Calculations on ZrGeO4 in P4/nbm with PBEsol (remark: doubtful) yield a hole mass (harmonic mean over directions) of 2.789 m_e.
Calculations on MgCd2Cl6 in C2/m with r2SCAN+D3(BJ) yield a hole mass (harmonic mean over directions) of 1.694 m_e.
With LDA, we obtain for a 2D sheet of orthorhombic CaO4Cl2 in Ccce, no. 68 (2 layers) a hole mass (harmonic mean over directions) of 3.714 m_e.
With r2SCAN, we obtain for monoclinic PtHfCa4O8 in P2/m, no. 10 (remark: doubtful) a hole mass (harmonic mean over directions) of 4.208 m_e.
Calculations on trigonal VBaAsO6 in P312, no. 149 with HLE16 (remark: doubtful) yield a hole mass (harmonic mean over directions) of 2.710 m_e.
With rVV10, we obtain for monoclinic Ga6Te4SeS in Cm, no. 8 a hole mass (harmonic mean over directions) of 0.317 m_e.
Calculations on RbKSe5 in Cm with LDA yield a hole mass (harmonic mean over directions) of 0.509 m_e.
Calculations on trigonal SnPb2SeTe2 in P3m1, no. 156 with HISS+SOC (remark: doubtful: the gap is so narrow that the bands may be inverted) yield a hole mass (harmonic mean over directions) of 0.060 m_e.
With r2SCAN, we obtain for monoclinic MgC2 in C2/m, no. 12 a hole mass (harmonic mean over directions) of 1.456 m_e.
With r2SCAN, we obtain for tetragonal Ga2Sr3O6 in I4/mmm, no. 139 a hole mass (harmonic mean over directions) of 1.120 m_e.
With r2SCAN, we obtain for hexagonal Ga2CuAuO4 in P-6m2, no. 187 a hole mass (harmonic mean over directions) of 0.470 m_e.
With LDA, we obtain for a 2D sheet of monoclinic SnSe in P2_1/m, no. 11 (4 layers) (remark: doubtful: the cells may differ in a second way, such as a distortion that only some of them made, so their differences needn't come from the stated change) a hole mass (harmonic mean over directions) of 0.148 m_e.
Calculations on monoclinic Mo3TeSSe4 in Cm, no. 8 with GFN1-xTB (tight binding) (remark: doubtful: it relaxed to a cell whose proportions differ from the given one's by over 8%) yield a hole mass (harmonic mean over directions) of 1.029 m_e, a shear modulus (Hill average) of 36.67 GPa, a Young's modulus (Hill average) of 90.20 GPa, a highest zone-centre vibration of the computed cell of 338.4 cm⁻¹ and a Poisson's ratio (Hill average) of 0.230.
Calculations on Li2CdSiTe2Se2 in C2 with PBEsol yield a hole mass (harmonic mean over directions) of 1.183 m_e, a shear modulus (Hill average) of 12.75 GPa, a Young's modulus (Hill average) of 33.93 GPa, a highest zone-centre vibration of the computed cell of 418.6 cm⁻¹, an energy of mixing from Li2CdSiSe4 and Li2CdSiTe4 in the I-42m structure of 2.527 meV/atom and a Poisson's ratio (Hill average) of 0.331.
Calculations on monoclinic GaInAg2S4 in C2/m, no. 12 with r2SCAN (remark: doubtful) yield a hole mass (harmonic mean over directions) of 0.656 m_e.
Calculations on InTaO3 in C2/m with LDA (remark: doubtful) yield a hole mass (harmonic mean over directions) of 1.694 m_e.